{"compound": "delafossite CuAlO2", "space_group": "R-3m", "system": "(11-20) surface, 5.7 Å film", "method": "r2SCAN meta-GGA", "E_surf [J m⁻²]": 1.46}
{"compound": "NiCu4", "system": "(110) film, about 8 Å thick ({210} on the underlying cubic axes), with Ru for the outermost Cu", "method": "vdW-DF-cx", "net spin moment [μ_B/atom]": 0.52}
{"compound": "PtSiS", "system": "(100) film, about 9 Å thick", "method": "N12-SX", "computed band gap [eV]": 0.63}
{"compound": "Al3 Pt2", "space_group": "P-3m1, No. 164", "system": "Pb-for-Pt substitution, 1 in 18", "method": "HSE06 hybrid DFT", "remark": "doubtful", "ΔE_sub [eV]": 4.67}